We ran LDA on the neutral V_P defect (next to 1 Al and 3 In) in ordered In0.25Ga0.25Al0.5P (R3m) (supercell size: 32 atoms, reference: pure elements) (remark: doubtful: it includes the strain energy of another functional's geometry) and found that its formation enthalpy is 2.49 eV. We ran LAK on the neutral Te_Hf defect in CHfTeZr (P-3m1) (supercell size: 32 atoms, reference: pure elements) (remark: doubtful: it includes the strain energy of another functional's geometry) and found that its formation enthalpy is 6.32 eV. We ran HSE06 on the neutral V_Ni defect (12-fold site) in Ni3YZn2 (Cmmm) (supercell size: 36 atoms, reference: pure elements) (remark: doubtful: it includes the strain energy of another functional's geometry) and found that its formation enthalpy is 1.14 eV. When the neutral B_i defect in Si4TaW (C2/m) (supercell size: 36 atoms, reference: pure elements) is calculated with PBEsol, the formation enthalpy is 0.76 eV. When the neutral N_i defect in AgAu2Pd9 (P4/mmm) (supercell size: 24 atoms, reference: pure elements) is calculated with PBEsol, the formation enthalpy is 2.36 eV. We ran LDA on the neutral V_Te defect (next to 6 Ge) in ordered Sn0.5Ge0.5S0.25Te0.75 (R3m) (supercell size: 32 atoms, reference: pure elements) (remark: doubtful: it includes the strain energy of another functional's geometry) and found that its formation enthalpy is 2.60 eV. We ran PBEsol on the neutral Mg_Zn defect (14-fold site) in Cu3MgZn9 (P-1) (supercell size: 26 atoms, reference: pure elements) and found that its formation enthalpy is -0.06 eV. We ran PET-OMAD-S (machine-learned potential) on the neutral Mg_Ba defect in Ag4BaMg2Zn (R-3m) (supercell size: 32 atoms, reference: pure elements) and found that its formation enthalpy is 1.20 eV. We ran PBEsol on a neutral B interstitial in CaFe4Al8 (C2/m) (26-atom cell, from the pure elements) and found that its formation enthalpy is 1.52 eV. We ran HSE06 on a neutral La vacancy (14-fold site) in La3Cu4P4 (Immm) (33-atom cell, from the pure elements) (remark: doubtful: it includes the strain energy of another functional's geometry) and found that its formation enthalpy is 3.07 eV. When the neutral V_O defect in CdO6TeTi (P312) (supercell size: 27 atoms, reference: pure elements) is calculated with r2SCAN (remark: doubtful), the formation enthalpy is 2.75 eV. When the neutral V_In defect (site 3 of 3) in ordered BaIn2Ge0.5Sn1.5 (P-4m2) (supercell size: 30 atoms, reference: pure elements) is calculated with HSE06 (remark: doubtful: it includes the strain energy of another functional's geometry), the formation enthalpy is 0.70 eV.